α-quartz SiO2(10-10) with 7.6 vicinal silanols per nm², etch step (*O)3Si(OH) + HCl(g) → (*O)3SiCl + H2O(g) (HCl replacing OH), 1.31 nm² cell
functional: transition-state theory on HSE06-D3(BJ)//r2SCAN+rVV10
remark: r2SCAN+rVV10 missed its lab check on barriers
log base 10 of the number of barrier crossings per second per open site from the gas at 25 °C and 1 Torr: -17.0
log base 10 of the number of barrier crossings per second per open site from the gas at 250 °C and 1 Torr: -8.9
log base 10 of the number of barrier crossings per second per open site from the gas at 600 °C and 1 Torr: -4.5
log10 of the rate constant in s⁻¹ for passage from the adsorbed state through the TS at 25 °C: -13.4
log10 of the rate constant in s⁻¹ for passage from the adsorbed state through the TS at 250 °C: -2.5
log10 of the rate constant in s⁻¹ for passage from the adsorbed state through the TS at 600 °C: 3.2

Cl-covered Si(001)-(2×1) whose reaction site has one C atom directly underneath, reaction GeH4(g) + Cl* → H* + GeH3Cl(g) (exchange with a surface group; the two bonds swap partners) at a surface Si atom, 2.36 nm² cell
functional: transition-state theory on rev-vdW-DF2//r2SCAN+rVV10
remark: not checked against measurements
decadic logarithm of the rate per available site in 1/s, from the gas phase over the barrier, at 1 Torr and 400 °C: -7.7
decadic logarithm of the rate per available site in 1/s, from the gas phase over the barrier, at 1 Torr and 600 °C: -5.3
decadic logarithm of the rate per available site in 1/s, from the gas phase over the barrier, at 1 Torr and 800 °C: -3.7
decadic logarithm of the rate per available site in 1/s, from the gas phase over the barrier, at 1 Torr and 1000 °C: -2.6

otherwise hydrogen-terminated Si(110) surface, reaction SiHCl3(g) → SiCl3* + H* (dissociative adsorption) at two bonded surface atoms (bare Si and bare Si), 1.25 nm² cell
functional: transition-state theory on HSE06-D3(BJ)//r2SCAN+rVV10 with a ωB97M-V cluster correction
remark: r2SCAN+rVV10 missed its lab check on barriers
decadic logarithm of the rate per available site in 1/s, from the gas phase over the barrier, at 1 Torr and 400 °C: -0.9
decadic logarithm of the rate per available site in 1/s, from the gas phase over the barrier, at 1 Torr and 600 °C: -0.4
decadic logarithm of the rate per available site in 1/s, from the gas phase over the barrier, at 1 Torr and 800 °C: 0.0
decadic logarithm of the rate per available site in 1/s, from the gas phase over the barrier, at 1 Torr and 1000 °C: 0.3
common logarithm of the rate constant in s⁻¹ for the adsorbed reactant to cross the barrier at 400 °C: 6.8
common logarithm of the rate constant in s⁻¹ for the adsorbed reactant to cross the barrier at 600 °C: 7.9

β-Si₃N₄(0001), surface coverage 6.0 NH₂ nm⁻² and 6.0 NH nm⁻², reaction N-H* + SiH3(NSi2H6) → N-SiH2(NSi2H6)* + H2 (first ligand exchange), 1.50 nm² cell
functional: transition-state theory on r2SCAN+rVV10
remark: this method missed its lab check on barriers
decadic logarithm of the rate per available site in 1/s, from the gas phase over the barrier, at 1 Torr and 100 °C: -9.7
decadic logarithm of the rate per available site in 1/s, from the gas phase over the barrier, at 1 Torr and 200 °C: -7.9
decadic logarithm of the rate per available site in 1/s, from the gas phase over the barrier, at 1 Torr and 300 °C: -6.7
decadic logarithm of the rate per available site in 1/s, from the gas phase over the barrier, at 1 Torr and 400 °C: -5.9
common logarithm of the rate constant in s⁻¹ for the adsorbed reactant to cross the barrier at 100 °C: -3.2
common logarithm of the rate constant in s⁻¹ for the adsorbed reactant to cross the barrier at 200 °C: -0.2